First-principles data

PBEsol on r2SCAN+rVV10 geometries predicts that an isolated slab with 8 metal-atom layers built from bulk ferroelectric Pca21 Hf0.5Zr0.5O2 in the (101) orientation (polar axis c, Hf and Zr in alternate planes, at -1.5% biaxial strain, with 1 × (OH⁻ added on the positive face and H⁺ added on the negative face) per 36 Å² cell) (remark: not checked against measurements; sensitive to the arrangement of H) has a ΔE_vac (P+ surface minus P− surface) of 0.01 eV.
r2SCAN+rVV10 predicts that an isolated slab with 5 metal-atom layers built from bulk ferroelectric Pca21 HfO2 in the (111) orientation (polar axis [001], H2O-covered surfaces (3 H2O/45 Å² each)) (remark: not checked against measurements; sensitive to the arrangement of H) has a ΔE_vac (P+ surface minus P− surface) of -2.10 eV and a shift in bulk-based ionization potential from the bare-slab value (averaged over both surfaces) of -0.84 eV.
LDA on r2SCAN+rVV10 geometries gives a free-standing (011) film of 8 cation layers cut from polar orthorhombic (Pca21) ZrO2 (polar axis c, at -3% biaxial strain, with 1 × (OH⁻ added on the positive face and H⁺ added on the negative face) per 36 Å² cell) (remark: not checked against measurements; it may have no barrier to the lower form; sensitive to the arrangement of H; only metastable) a ΔE_vac (P+ surface minus P− surface) of 0.81 eV.